Formula, Space group, Theory, Density [g/cm³], Energy above competing phases [meV/atom]
VBO4, I-4, DFT-r2SCAN, 2.49, 17